[DFT-HSE06] Sr2CuO2Br in R-3m, #166: calculated band-gap energy = 4.2 eV
[DFT-HSE06] Ca15PdS16 in Im-3m, #229: calculated band-gap energy = 1.9 eV
[r2SCAN+rVV10] La2SnTe in P4/mmm, #123: calculated band-gap energy = 0.0 eV
[DFT-r2SCAN] ScAu4 in I4/m, #87: calculated band-gap energy = 0.0 eV
[DFT-HSE06] Na7Lu8AgS16 in R-3m, #166, no spin: calculated band-gap energy = 3.2 eV